DFT results

## (101) surface of α-cristobalite SiO<sub>2</sub> bearing 4.9 single silanols per nm², with 0.6 HF per nm² added, recoil ejection of SiF from the surface, SiF with 3 Si-O bonds to the surface given a translational kick straight out along the normal, its Si starting 3.13 Å under the highest atom, in a 1.63 nm² cell at 0 K
r2SCAN meta-GGA results
⟨d(Si-O)⟩ to the surface before the kick: 1.60 Å
intragroup Si-F bond length before the kick: 1.60 Å
Σq_Bader of the group before the kick: 2.40 e
initial Bader charge of the Si recoil atom: 3.25 e
avg. Bader charge (bonded O neighbors, pre-kick): -1.62 e